Task: estimate the PET-MAD-S 1.6 (machine-learned potential) result for trigonal PtTiSe<sub>2</sub>Te<sub>2</sub> [P3m1] (m/n superlattice, m = 1, n = 1).
Answer: formation enthalpy -0.7 eV/atom

Task: estimate the PBE0@PBE result for rhombohedral HfHgO<sub>3</sub> [R-3c].
Answer: calculated energy gap 3.6 eV

Q: What does GGA-PBE give for orthorhombic Hf<sub>4</sub>CN [Cmmm] (m/n superlattice, m = 1, n = 1)?
A: The V/N is 16 Å³ per atom.

Q: What does SevenNet-0+D3(BJ) (machine-learned potential) give for rhombohedral TaCuO<sub>3</sub> [R-3c]?
A: The stiffness matrix element C44 is 78.10 GPa, the highest Gamma-point phonon wavenumber of the calculated cell is 856.8 cm⁻¹, the Poisson's ratio from the Hill-averaged bulk and shear moduli is 0.374, the longitudinal wave velocity of the polycrystalline aggregate is 5.851 km/s, the v<sub>t</sub> (polycrystal) is 2.626 km/s and the Debye temperature (elastic) is 394.9 K.